Computed values

formula & system & functional & result \\
\hline
first transition state in the aqueous cleavage of the Si-O bond of Si(OH)F2-OH by HF2⁻ & 3 further explicit waters, etchant at 1 mol/L, associative path; at this point: Si-F forms & ωB97M-V/SMD//B3LYP-D4 & Wiberg index of the scissile Si–O bond to the leaving group 0.81; intrinsic atomic orbital partial charge on the central silicon atom 2.01 e; IAO partial charge of the leaving oxygen atom -0.94 e; Wiberg bond index (WBI) for the incipient Si–F bond 0.19 \\
the first transition state in the aqueous cleavage of the Si-O bond of Si(OH)3-OB(OH)2 (a cluster model of borosilicate glass) by F⁻ & 3 further explicit waters, etchant at 1 mol/L, associative path; at this point: Si-F forms & ωB97M-V/SMD//B3LYP-D4 & Wiberg index of the scissile Si–O bond to the leaving group 0.67; intrinsic atomic orbital partial charge on the central silicon atom 1.92 e; IAO partial charge of the leaving oxygen atom -0.88 e; Wiberg bond index (WBI) for the incipient Si–F bond 0.24 \\
intermediate in the aqueous cleavage of the Si-O bond of Si(CH3)3-OSi(OH)3 (a cluster model of a silylated oxide or low-k film) by F⁻ with NH4⁺ & 3 further explicit waters, etchant at 1 mol/L, its parts already together, associative path; at this point: adduct & ωB97M-V/SMD//B3LYP-D4 & Wiberg index of the scissile Si–O bond to the leaving group 0.45; intrinsic atomic orbital partial charge on the central silicon atom 1.54 e; IAO partial charge of the leaving oxygen atom -1.02 e; WBI(Si–F, new bond) 0.32 \\
aqueous SiF2-O in the ring SiF2O(SiH2O)3 & before any attack on the bond shown by the dash & ωB97M-V/SMD//B3LYP-D4 & Wiberg index of the scissile Si–O bond to the leaving group 0.77; intrinsic atomic orbital partial charge on the central silicon atom 2.09 e; IAO partial charge of the leaving oxygen atom -1.02 e; energy of the highest occupied molecular orbital -10.868 eV; orbital energy of the possibly diffuse LUMO 0.735 eV \\
second transition state in the aqueous cleavage of the Si-O bond of Si(CH3)-O at a corner of the cage Si4O6, whose other corners bear H (a cluster model of a low-k organosilicate) by F⁻ & 3 further explicit waters, etchant at 1 mol/L, associative path; at this point: Si-O breaks & ωB97M-V/SMD//B3LYP-D4 & Wiberg index of the scissile Si–O bond to the leaving group 0.26; intrinsic atomic orbital partial charge on the central silicon atom 1.81 e; IAO partial charge of the leaving oxygen atom -1.05 e \\
first intermediate in the aqueous cleavage of the Si-O bond of Si-OH at a corner of the cage Si4O6, whose other corners bear H (a cluster model of SiO2) by HF with H3O⁺ & 3 further explicit waters, etchant at 1 mol/L, its parts already together, associative path; at this point: adduct & ωB97M-V/SMD//B3LYP-D4 & Wiberg index of the scissile Si–O bond to the leaving group 0.69; intrinsic atomic orbital partial charge on the central silicon atom 1.91 e; IAO partial charge of the leaving oxygen atom -0.83 e; WBI(Si–F, new bond) 0.49 \\
third transition state in the aqueous cleavage of the Si-O bond of Si(OH)3-OB(OH)3⁻ (a cluster model of borosilicate glass) by water (helped by H3PO4) & 3 further explicit waters, etchant at 1 mol/L, associative path; at this point: Si-O breaks & ωB97M-V/SMD//B3LYP-D4 & Wiberg index of the scissile Si–O bond to the leaving group 0.21; intrinsic atomic orbital partial charge on the central silicon atom 1.90 e; IAO partial charge of the leaving oxygen atom -0.74 e \\
second intermediate in the aqueous cleavage of the Si-O bond of Si(OH)2F-OSiH3 (a cluster model of SiO2) by water (helped by H2SO4) & 3 further explicit waters, etchant at 1 mol/L, its parts already together, associative path; at this point: adduct & ωB97M-V/SMD//B3LYP-D4 & Wiberg index of the scissile Si–O bond to the leaving group 0.51; intrinsic atomic orbital partial charge on the central silicon atom 1.92 e; IAO partial charge of the leaving oxygen atom -0.99 e \\